DFT results

Within ωB97M-V//ωB97X-D3(BJ), gaseous SnF(hmds) (name: (bis(trimethylsilyl)amido)fluorotin) is found to have a Sn 5p character of the added electron's orbital in the geometry-optimised anion of 90 % and a r_rms (added-electron orbital, anion at its optimized geometry) of 2.1 angstrom.